Simulation summary

| compound | symmetry | theory | result |
|---|---|---|---|
| FrNiTiOF5 | Imma | r2SCAN+U | hole mass (along b) 2.2 m_e; hole mass (along a) 8.5 m_e |
| ThTe2I2 | C2/m | r2SCAN+rVV10 | hole mass (at 32° from the normal to the bc plane) 0.70 m_e; hole mass (at 32° from c) 1.6 m_e; hole mass (along b) 40 m_e |
| PmS6Tm3 | #11 | r²SCAN | hole mass (at 3° from [10−1]) 0.34 m_e; hole mass (along b) 1.5 m_e; hole mass (at 4° from [101]) 2.0 m_e |
| AgF4In | #15 | r²SCAN | hole mass (at 10° from the normal to the bc plane) 6.9 m_e; hole mass (along b) 42 m_e; hole mass (at 10° from c) 44 m_e |
| CaCoO8Te2 | #65 | r2SCAN+U | hole mass (along c) 2.6 m_e; hole mass (along b) 9.0 m_e; hole mass (along a) 10 m_e |
| BaCeClO2 | #99 | r2SCAN+U | hole mass (in the ab plane) 36 m_e |
| C9H9N3O2 | #2 | r2SCAN+rVV10 | hole mass (at 7° from [110]) 8.5 m_e; hole mass (at 11° from [1−10]) 11 m_e |
| Cl5MnSc | #15 | r2SCAN+U+rVV10 | hole mass (at 14° from the normal to the bc plane) 7.7 m_e; hole mass (along b) 13 m_e; hole mass (at 14° from c) 14 m_e |